Formula	System	Theory	Length of the shortest adsorbate-to-surface O-Ir bond [Å]
MeOH adsorbed on Ir(111), with a quarter layer of O in fcc hollows (2×2)	coverage 0.98 per nm², intact	RPBE	2.38